Computed values

In2Co2Pd3 (C2/m), biaxial ε∥ = -3%, (100) plane by PET-OMat-S (machine-learned potential) => energy relative to the unstrained cell 11.78 meV/atom, mean in-plane stress, positive in tension -4.346 GPa